Computed values

gaseous AgCl(C2H4)⁺, doublet, cation of: chloro(ethylene)silver
functional: ωB97X-D3(BJ)
Ag–Cl interatomic distance: 2.403 angstrom
Ag(center)–C(ligand) distance: 2.341 angstrom
C2H4-Ag-Cl angle: 180 degrees